Within r2SCAN, BaO$_{12}$Pb$_{8}$Rb$_{6}$ [No. 146] is found to have a rigidity modulus of 11 GPa and an E of 28 GPa.